DFT results

With r²SCAN, we obtain for AcZnSnH [P3m1, no. 156] an electron effective mass of 0.44 m_e. Calculations on Ag<sub>13</sub>Sb<sub>2</sub> [P-1, no. 2] with r²SCAN yield a field gradient Vzz (Sb) of 4.59 ×10²¹ V/m², a field gradient's asymmetry (Sb) of 0.67, a quadrupole coupling size (Sb) of 60.2 MHz and a highest NQR line (Sb) of 16.8 MHz. Calculations on Ti<sub>6</sub>OS<sub>2</sub> [C2/m, no. 12] with r²SCAN yield a states at the Fermi level of 0.44 per eV per atom. With r²SCAN+rVV10, we obtain for RbCuSb<sub>2</sub>Cl<sub>8</sub> [P-1, no. 2] a formation energy of -1.20 eV/atom. With r²SCAN, we obtain for Sr3AgSbO6 [R-3c] a mean Bader basin volume (Ag) of 19.7 Å³, a mean Bader basin volume (Sr) of 16.6 Å³, a mean Bader basin volume (Sb) of 8.8 Å³ and a mean Bader basin volume (O) of 14.2 Å³. Calculations on La3Pd4In2 [C2/m] with r²SCAN yield a field gradient Vzz (In) of 13.0 ×10²¹ V/m², a field gradient's asymmetry (In) of 0.10, a quadrupole coupling size (In) of 243 MHz and a highest NQR line (In) of 40.5 MHz. Calculations on YBiSe<sub>3</sub> [P2<sub>1</sub>/m, no. 11] with r²SCAN+rVV10 yield an elastic constant (C46) of 5.7 GPa. With r²SCAN, we obtain for Ba<sub>3</sub>Sc<sub>2</sub>O<sub>5</sub>Te [P4/mmm, no. 123] a formation energy of -3.21 eV/atom. Calculations on Ta<sub>6</sub>RhSn [Pm-3, no. 200] with r²SCAN yield a states at Fermi level with spin-orbit coupling of 0.96 per eV per atom. With r²SCAN, we obtain for CaCoCuGe<sub>2</sub> [I-4m2, no. 119] a states at the Fermi level per eV per atom of its element (Ca 3d) of 0.26, a states at the Fermi level per eV per atom of its element (Co 3d) of 1.08, a states at the Fermi level per eV per atom of its element (Cu 3d) of 0.12, a states at the Fermi level per eV per atom of its element (Ge 4s) of 0.034 and a states at the Fermi level per eV per atom of its element (Ge 4p) of 0.29. Calculations on ordered Mg<sub>0.5</sub>Zn<sub>0.5</sub>Se [Cm, no. 8] with r²SCAN+rVV10 shifted to the HSE06 gap yield a refractive index at 589 nm (perpendicular to the ab plane) of 2.37, a refractive index at 589 nm (along a) of 2.38 and a refractive index at 589 nm (along b) of 2.39. Calculations on Pd<sub>5</sub>PtAg<sub>6</sub> [Immm, no. 71] with r²SCAN yield a mean Bader charge (Pd) of -0.12 e, a mean Bader charge (Pt) of -0.36 e and a mean Bader charge (Ag) of 0.16 e. With r²SCAN+rVV10, we obtain for Pr2 Se5 U1 [Pnma] a formation energy of -2.00 eV/atom. With r²SCAN, we obtain for CaAu<sub>2</sub>In [Fm-3m, no. 225] a nearest neighbours (Au–In) of 3.02 Å and a nearest neighbours (Ca–Au) of 3.02 Å. With r²SCAN+rVV10, we obtain for BaPdZrTe<sub>3</sub> [P2<sub>1</sub>/m, no. 11] an electrons per atom (filled shells, Te 5s) of 1.8, a band centre from the Fermi level (filled shells, Te 5s) of -11.59 eV, an electrons per atom (filled shells, Te 5p) of 4.7 and a band centre from the Fermi level (filled shells, Te 5p) of -3.26 eV. Calculations on ordered Rb<sub>0.5</sub>K<sub>0.5</sub>ZnAs<sub>0.5</sub>P<sub>0.5</sub> [P3m1, no. 156] with r²SCAN+rVV10 yield an energy above hull of 9 meV/atom, a cohesive energy of 2.52 eV/atom and a density of 3.89 g/cm³. With r²SCAN+rVV10, we obtain for Cs<sub>2</sub>SbHCl<sub>6</sub> [Cm, no. 8] a mean Bader charge (Cs) of 0.89 e, a mean Bader charge (Sb) of 1.67 e, a mean Bader charge (H) of 0.42 e and a mean Bader charge (Cl) of -0.64 e. Calculations on In2V2O7 [Cm] with r²SCAN+U yield an elastic constant (C44) of 51.1 GPa, an elastic constant (C55) of 54.5 GPa, an elastic constant (C66) of 48.3 GPa, an elastic constant (C15) of 2.1 GPa, an elastic constant (C25) of 20.9 GPa and an elastic constant (C35) of 1.2 GPa. With r²SCAN, we obtain for Mg<sub>2</sub>PtGaO<sub>6</sub> [R3, no. 146] a log moment slope with log volume of 1.71 and a hydrostatic bulk modulus of 191 GPa. Calculations on SrYCuSi<sub>3</sub> [Fmmm, no. 69] with r²SCAN yield a plasma frequency of 3.25 eV, a rms Fermi velocity of 4.57 ×10⁵ m/s, a resistivity times mean free path of 22.7 ×10⁻¹⁶ Ω m², a lowest plasma frequency of 2.42 eV, a highest plasma frequency of 3.90 eV and a resistivity times mean free path along best axis of 15.5 ×10⁻¹⁶ Ω m². With r²SCAN+rVV10, we obtain for Bi<sub>4</sub>SnS<sub>7</sub> [Cm, no. 8] a formation energy of -0.42 eV/atom. With r²SCAN, we obtain for Pd<sub>9</sub>SnSb<sub>2</sub> [P4/mmm, no. 123] a mean Bader basin volume (Pd) of 16.0 Å³, a mean Bader basin volume (Sn) of 15.7 Å³ and a mean Bader basin volume (Sb) of 17.3 Å³. With r²SCAN, we obtain for Y2MgHfN [P4/mmm] an interband ε2 (0.5 eV) of 16, an interband ε2 (0.75 eV) of 10, an interband ε2 (1 eV) of 16, an interband ε2 (1.25 eV) of 14, an interband ε2 (1.5 eV) of 15 and an interband ε2 (2 eV) of 14. With r²SCAN+rVV10, we obtain for Ta2TeSe2 [C2/m] a states at Fermi level with spin-orbit coupling of 0.36 per eV per atom. Calculations on La<sub>2</sub>Co<sub>3</sub>ZnGe<sub>4</sub> [P-4m2, no. 115] with r²SCAN yield a magnetic moment of 0.00 μB/atom. Calculations on SrFeRuAs2 [I-4m2] with r²SCAN yield a field gradient Vzz (Ru) of 2.33 ×10²¹ V/m², a field gradient's asymmetry (Ru) of 0.07, a quadrupole coupling size (Ru) of 25.9 MHz, a highest NQR line (Ru) of 7.76 MHz, a field gradient Vzz (As) of -1.94 ×10²¹ V/m² and a field gradient's asymmetry (As) of 0.01. Calculations on Sc<sub>2</sub>Rh<sub>5</sub>InB<sub>2</sub> [P4/mbm, no. 127] with r²SCAN yield a field gradient Vzz (Sc) of -1.29 ×10²¹ V/m², a field gradient's asymmetry (Sc) of 0.68, a quadrupole coupling size (Sc) of 6.87 MHz, a highest NQR line (Sc) of 1.40 MHz, a field gradient Vzz (In) of 8.12 ×10²¹ V/m² and a field gradient's asymmetry (In) of 0.00. Calculations on Cu<sub>2</sub>HfTeSeS [C2/m, no. 12] with HSE yield a calculated least direct gap of 1.23 eV, a calculated band gap with spin-orbit coupling of 0.89 eV and a calculated least direct gap with spin-orbit coupling of 1.15 eV. Calculations on C<sub>12</sub>H<sub>6</sub>F<sub>2</sub>N<sub>2</sub>O<sub>2</sub> [P-1, no. 2] with HSE yield a calculated band gap of 3.78 eV. Calculations on Cu<sub>2</sub>FeF<sub>9</sub> [P-3m1, no. 164] with r²SCAN+U yield a field gradient Vzz (Cu) of 0.013 ×10²¹ V/m², a field gradient's asymmetry (Cu) of 0.00, a quadrupole coupling size (Cu) of 0.070 MHz, a highest NQR line (Cu) of 0.035 MHz, a field gradient Vzz (Fe) of -0.098 ×10²¹ V/m² and a field gradient's asymmetry (Fe) of 0.00. Calculations on FeNi4Pt4 [I4/mmm] with r²SCAN yield an absorption of a small sphere in water (400 to 700 nm) of 13 μm²/μm³ and an absorption of a small sphere in water (700 to 1350 nm) of 3.2 μm²/μm³. Calculations on CaYIrPd [F-43m] with r²SCAN yield a permittivity at 633 nm (ε1) of -10 and a permittivity at 633 nm (ε2) of 14.